{"formula": "hydroxylated β-Ga2O3(010), with 5.8 terminal OH and 5.8 bridging OH per nm²", "case": "reaction (O)2GaMe* + H2O → (O)2Ga(OH)* + CH4 (co-reactant's ligand exchange; following O-H* + GaMe3 → O-GaMe2* + CH4 and then O-H* + O-GaMe2* → (O)2GaMe* + CH4; the grafted Ga is bonded to two O and two OH of the surface), 1.37 nm² cell", "xc": "HSE06-D3(BJ)//r2SCAN+rVV10", "remark": "r2SCAN+rVV10 missed its lab check on barriers; a higher saddle may lie on the way; a lower path may exist; the barrier may be largely the molecule's release from another site", "surface reaction barrier from the adsorbed reactant, E_act [eV]": 1.56, "apparent barrier referenced to separated reactants [eV]": 0.51, "reverse reaction barrier relative to the adsorbed product state [eV]": 1.13}
{"formula": "hydrogen-terminated silicon (111) with one Si-H bond per top-layer atom", "case": "etch step (*Si)GeHCl2 + HCl(g) → *SiH + GeHCl3(g) (HCl breaking the last Ge-Si back bond), cell area 1.15 nm²", "xc": "HSE06-D3(BJ)//r2SCAN+rVV10 with a CCSD(T) cluster correction", "remark": "r2SCAN+rVV10 missed its lab check on barriers", "E(TS) − E(adsorbed reactants) [eV]": 2.31, "ΔE‡ measured from the separated reactants [eV]": 2.07, "activation energy of the reverse reaction starting from the adsorbed products [eV]": 2.32}
{"formula": "a-SiO2 slab with 4.1 surface OH per nm²", "case": "reaction OH* + EtSH → SEt* + H2O (EtSH = ethanethiol), surface cell area 1.45 nm²", "xc": "optB88-vdW//r2SCAN+rVV10", "remark": "r2SCAN+rVV10 missed its lab check on barriers; one patch of a glass that a learned potential made; the slab has a lower form", "E_TS − E_IS, with the adsorbed state as initial state (IS) [eV]": 1.75, "transition-state energy referenced to the reactants at infinite separation [eV]": 0.78}
{"formula": "H-passivated 4H-SiC(0001) surface with bilayer steps", "case": "reaction SiCl2(g) + H* → SiHCl2* (insertion in a surface bond) at a surface C atom at a step's edge, 2.62 nm² supercell", "xc": "ωB97M-V//r2SCAN+rVV10", "remark": "not checked against measurements", "surface reaction barrier from the adsorbed reactant, E_act [eV]": 2.58, "apparent barrier referenced to separated reactants [eV]": 2.11, "activation energy for the back reaction [eV]": 3.36, "energetic span δE, max(E_j − E_i) with state j after state i [eV]": 2.58}
{"formula": "bare W(110) surface", "case": "reaction Ta(NtBu)(NMe2)3 → Ta(NMe2)3* + NtBu* (Ta(NtBu)(NMe2)3 = (tert-butylimido)tris(dimethylamido)tantalum), surface cell area 1.13 nm²", "xc": "optB88-vdW//r2SCAN+rVV10", "remark": "r2SCAN+rVV10 missed its lab check on barriers; crowded by its periodic images", "E_TS − E_IS, with the adsorbed state as initial state (IS) [eV]": 0.83, "transition-state energy referenced to the reactants at infinite separation [eV]": -3.17}
{"formula": "Ru(0001), with a quarter layer of O in hcp hollows (2×2)", "case": "reaction Ru(tmm)(CO)3 → C7H5O3Ru* + H* (by C-H scission, on the surface's metal atoms; Ru(tmm)(CO)3 = tricarbonyl(trimethylenemethane)ruthenium), 1.01 nm² cell", "xc": "rev-vdW-DF2//r2SCAN+rVV10", "remark": "r2SCAN+rVV10 missed its lab check on barriers", "E_TS − E_IS, with the adsorbed state as initial state (IS) [eV]": 1.15, "transition-state energy referenced to the reactants at infinite separation [eV]": -1.64}
{"formula": "β-Si3N4(0001) (OH: 6.0 nm⁻², NH: 6.0 nm⁻²)", "case": "etch step (*N)2(*NH)SiF + HF(g) → (*N)2SiF2···*NH2 (HF adding across the Si-N back bond (to *NH), with a neighbouring group of the surface as the proton's relay), cell area 1.50 nm²", "xc": "RPBE//r2SCAN+rVV10", "remark": "r2SCAN+rVV10 missed its lab check on barriers; the surface is metastable, as it has a lower form", "E(TS) − E(adsorbed reactants) [eV]": 1.38, "ΔE‡ measured from the separated reactants [eV]": 1.12, "energy barrier for the reverse reaction [eV]": 0.31}
{"formula": "clean Si(001)-(2×1) with a subsurface As atom under the reaction site", "case": "reaction SiH4(g) → SiH3* + H* (dissociative adsorption) at the two atoms of one dimer (bare Si and bare Si), 2.36 nm² supercell", "xc": "rev-vdW-DF2//r2SCAN+rVV10", "remark": "r2SCAN+rVV10 missed its lab check on barriers", "surface reaction barrier from the adsorbed reactant, E_act [eV]": 0.42, "apparent barrier referenced to separated reactants [eV]": 0.06, "activation energy for the back reaction [eV]": 1.92, "energetic span δE, max(E_j − E_i) with state j after state i [eV]": 0.42}
{"formula": "a-MoO3 with 4.1 OH/nm² (Mo native oxide model)", "case": "reaction H2 → H* + H*, surface cell area 1.46 nm²", "xc": "ωB97M-V//r2SCAN+rVV10", "remark": "r2SCAN+rVV10 missed its lab check on barriers; one patch of a glass that a learned potential made", "E_TS − E_IS, with the adsorbed state as initial state (IS) [eV]": 1.72, "transition-state energy referenced to the reactants at infinite separation [eV]": 1.60}
{"formula": "clean Si0.75Ge0.25(001)-(2×1) with a_in-plane = a_Si (ε = −1.0%)", "case": "reaction Al (adatom) + Si (top layer) → Al (top layer) + Si (adatom) (an adatom's exchange into the top layer), 2.36 nm² supercell", "xc": "RPBE//r2SCAN+rVV10", "remark": "not checked against measurements; one random arrangement of the alloy", "activation barrier [eV]": 1.29, "activation energy for the back reaction [eV]": 1.01}
{"formula": "otherwise clean Ge(001)-2×1", "case": "reaction C(CH3)3* → H* + CH2C(CH3)2(g) (β-hydride elimination; the group's β H atom goes to a surface Ge atom that is two bonds from its site) at the two atoms of one dimer (Ge-C(CH3)3 and Ge-H), 2.56 nm² cell", "xc": "rev-vdW-DF2//r2SCAN+rVV10", "remark": "not checked against measurements", "activation barrier [eV]": 1.79, "reverse reaction barrier relative to the adsorbed product state [eV]": 0.95}
{"formula": "clean Si(001)-2×1", "case": "reaction SiH3CH3(g) → SiH2CH3* + H* (dissociative adsorption) at neighbouring atoms of two dimers in one row (bare Ge and bare Ge), 2.36 nm² cell", "xc": "HSE06-D3(BJ)//r2SCAN+rVV10", "remark": "r2SCAN+rVV10 missed its lab check on barriers; a state with two lone dangling bonds may have a lower, spin-polarized form", "surface reaction barrier from the adsorbed reactant, E_act [eV]": 0.67, "apparent barrier referenced to separated reactants [eV]": 0.06, "activation energy for the back reaction [eV]": 1.75, "energetic span δE, max(E_j − E_i) with state j after state i [eV]": 0.67}
{"formula": "clean Si0.25Ge0.75(001) 2x1", "case": "reaction Si2H6(g) → Si2H5* + H* (dissociative adsorption) at the two atoms of one dimer (bare Si and bare Si), 2.51 nm² supercell", "xc": "RPBE//r2SCAN+rVV10", "remark": "r2SCAN+rVV10 missed its lab check on barriers; one random arrangement of the alloy", "surface reaction barrier from the adsorbed reactant, E_act [eV]": 0.18, "apparent barrier referenced to separated reactants [eV]": 0.30, "activation energy for the back reaction [eV]": 1.83, "energetic span δE, max(E_j − E_i) with state j after state i [eV]": 0.30}
{"formula": "H/GaN(0001)", "case": "reaction InCH3(g) + H* → InH(CH3)* (insertion in a surface bond) at a surface Ga atom, 75% H coverage of the top-layer atoms, lateral cell area 1.05 nm²", "xc": "HSE06-D3(BJ)//r2SCAN+rVV10", "remark": "not checked against measurements", "surface reaction barrier from the adsorbed reactant, E_act [eV]": 1.75, "apparent barrier referenced to separated reactants [eV]": -0.67}
{"formula": "fluorinated anatase TiO2(101), with 5.2 terminal F and 5.2 bridging F per nm²", "case": "etch step *TiF2 + HF(g) → *TiF2-F + H (on 1 F) (HF splitting its H-F bond), cell area 1.16 nm²", "xc": "HSE06-D3(BJ)//r2SCAN+rVV10", "remark": "not checked against measurements", "E(TS) − E(adsorbed reactants) [eV]": 0.90, "ΔE‡ measured from the separated reactants [eV]": 0.69}
{"formula": "bare Mo(110) surface", "case": "reaction [C6H5N]H* + MoCl5 → [C6H5N]MoCl4* + HCl at a full inhibitor layer of aniline (bound by aniline → C6H6N* + ½ H2; 2.6 per nm²), surface cell area 1.54 nm²", "xc": "optB88-vdW//r2SCAN+rVV10", "remark": "not checked against measurements; the adsorbed precursor is ionized, so this holds only at about one per cell", "E_TS − E_IS, with the adsorbed state as initial state (IS) [eV]": 1.49}
{"formula": "clean Si(001)-(2×1) with one Ga atom in the nearest equivalent top-layer site not bonded to the reaction site", "case": "reaction Si2H6(g) → Si2H5* + H* (dissociative adsorption) at the two atoms of one dimer (bare Si and bare Si), 2.36 nm² supercell", "xc": "r2SCAN+rVV10", "remark": "this method missed its lab check on barriers", "surface reaction barrier from the adsorbed reactant, E_act [eV]": 0.17, "apparent barrier referenced to separated reactants [eV]": -0.41, "activation energy for the back reaction [eV]": 2.17, "energetic span δE, max(E_j − E_i) with state j after state i [eV]": 0.17}
{"formula": "amorphous Al2O3 with 7.2 OH per nm²", "case": "reaction CoCp(CO)2 → Co(CO)2* + C5H5* (CoCp(CO)2 = dicarbonyl(cyclopentadienyl)cobalt), 1.11 nm² cell", "xc": "optB88-vdW//r2SCAN+rVV10", "remark": "r2SCAN+rVV10 missed its lab check on barriers; a higher saddle may lie on the way; includes a surface proton's move; one patch of a glass that a learned potential made; other bonds change too; the saddle covers only part of the step; the slab has a lower form", "E_TS − E_IS, with the adsorbed state as initial state (IS) [eV]": 2.24}
{"formula": "hydroxylated monoclinic-phase HfO2 (-111), OH site density 2.3 per nm² terminal plus 2.3 per nm² bridging", "case": "reaction O-H* + Hf(OMe)4 → O-Hf(OMe)3* + MeOH (first ligand exchange), 1.31 nm² supercell", "xc": "HSE06-D3(BJ)//r2SCAN+rVV10", "remark": "r2SCAN+rVV10 missed its lab check on barriers; a higher saddle may lie on the way", "surface reaction barrier from the adsorbed reactant, E_act [eV]": 0.87, "apparent barrier referenced to separated reactants [eV]": -3.29, "reverse reaction barrier relative to the adsorbed product state [eV]": 0.23, "overall energy barrier including desorption (largest rise from any state to a later one) [eV]": 1.54}
{"formula": "pristine Si–Co–Si trilayer-terminated CoSi2(111)", "case": "reaction Hf(NMe2)4 → C8H23HfN4* + H* (by C-H scission; Hf(NMe2)4 = tetrakis(dimethylamido)hafnium), surface cell area 1.10 nm²", "xc": "r2SCAN+rVV10", "remark": "this method missed its lab check on barriers", "E_TS − E_IS, with the adsorbed state as initial state (IS) [eV]": 1.28, "transition-state energy referenced to the reactants at infinite separation [eV]": -2.61}
{"formula": "TiN(100) (clean surface)", "case": "reaction Hf(MeCp)2Me(OMe) → C14H19HfO* + H* (by C-H scission, with the H going to the surface's N; Hf(MeCp)2Me(OMe) = methoxo(methyl)bis(methylcyclopentadienyl)hafnium), surface cell area 1.16 nm²", "xc": "RPBE//r2SCAN+rVV10", "remark": "r2SCAN+rVV10 missed its lab check on barriers", "E_TS − E_IS, with the adsorbed state as initial state (IS) [eV]": 1.35, "transition-state energy referenced to the reactants at infinite separation [eV]": 2.38}
{"formula": "H-terminated Si(001)-(2×1) under +3.0% in-plane strain", "case": "reaction Sn (second layer) + Si (top layer) → Sn (top layer) + Si (second layer) (direct exchange between the top two layers; the two bonded atoms swap places directly, with no adatom or vacancy to help), 2.51 nm² supercell", "xc": "rev-vdW-DF2//r2SCAN+rVV10", "remark": "not checked against measurements", "activation barrier [eV]": 2.80, "activation energy for the back reaction [eV]": 2.66, "energetic span δE, max(E_j − E_i) with state j after state i [eV]": 2.86}
{"formula": "amorphous phase of Al3O3N", "case": "reaction Al-O + H2O → Al-OH + H-O of one molecule with one Al-O bond, one site chosen for a low TS energy: bond length 1.74 Å, Al under attack bound to 3 O and 1 N, departing O bound to 3 Al at 117° and 126° from the bond", "xc": "rev-vdW-DF2 on r2SCAN+rVV10 geometries", "remark": "barely checked against measurements; a learned potential made the glass; other bonds change too; probably about 0.2 eV too low, to judge by coupled cluster on molecules; the search is unsure in glasses with a metal; includes the molecule's move from another atom, where it may react more easily; the attacked bond doesn't fully break", "E_a (from the molecule's lowest state next to the bond) [eV]": 0.71}